Calculated properties

## LiAsN2 [I-42d, #122]
DFT-HSE06 results
computed electronic band gap: 5.1 eV